Simulation summary

Within DD-PBE0, O_i in a melt-quenched a-InGaZnO4 model, dT/dt = -270 K/ps during the quench (at a site where it rests at charge 0 as a peroxide ion, with O bonded to Ga at 1.90 Å, Ga at 2.04 Å, and O bonded to In at 2.31 Å, Zn at 2.31 Å, In at 2.63 Å) (remark: a learned potential made the glass; not checked against measurements, and a related check on crystals missed; one site in one model) is found to have a transition level below conduction band (0/-2) of 1.35 eV and a transition level above valence band (0/-2) of 2.07 eV. a peroxide defect formed by hole self-trapping (charge state +2) in a-Ga2O3 (within a few Å of a VBM O site, initial bonds: O–Ga 1.81 Å, O–Ga 1.90 Å, O–Ga 1.94 Å) was studied in r2SCAN meta-GGA (remark: a learned potential made the glass; not checked against measurements, and a related check on crystals missed; one site in one model; includes a lasting rearrangement of the glass), where its transition level below conduction band (+2/0) equals 2.43 eV and its transition level above valence band (+2/0) equals 0.08 eV.